DFT results

Crystal; Space group; System; Functional; Remark; Quadrupole coupling eQVzz/h of ⁶⁹Ga [MHz]; Net spin on the atom (in its Voronoi cell) [electrons]
wurtzite GaN; P63mc, no. 186; complex of a Mn-on-Ga substitution and a Ca-on-Ga substitution, charge 0, spin 3/2, about Cs symmetry, nucleus: Ga with 4 N at 1.94 to 1.97 Å, 3.14 Å from the atom with the most spin, mean of 2 alike; PBEsol on HSE06 geometries; -; 7.71; 0.008
β-Ga2O3; C2/m, no. 12; complex of a Be-on-Ga substitution and an Al-on-Ga substitution, charge +1, spin 1, on the Ga site with 4 O at a mean 1.84 Å and the Ga site with 6 O at a mean 2.00 Å, about C1 symmetry, nucleus: Ga with 6 O at 1.92 to 2.16 Å, 2.16 Å from the atom with the most spin; DD-PBE0 on HSE06 geometries; -; 26.8; -0.007
4H-SiC; -; complex of O at an interstitial site and a Ga-on-Si substitution, 4H polytype, charge 0, spin 1/2, on the quasi-cubic site of Si, about Cs symmetry, nucleus: Ga with 3 C at 1.94 to 1.96 Å and 1 O at 2.01 Å, part of the defect, 2.45 Å from the atom with the most spin; r2SCAN on HSE06 geometries; -; 89.4; 0.006
ZrHfO4; Pc, no. 7; complex of a N-on-O substitution and a Ga-on-Hf substitution, polar orthorhombic phase, Hf and Zr in alternate (001) planes, charge -1, spin 1/2, on the O site with 2 Hf and 1 Zr at a mean 2.11 Å, about C1 symmetry, nucleus: Ga with 1 N at 1.95 Å and 5 O at 2.00 to 2.15 Å, part of the defect, 1.95 Å from the atom with the most spin; r2SCAN on HSE06 geometries; this charge is never the stable one; -26.7; -0.008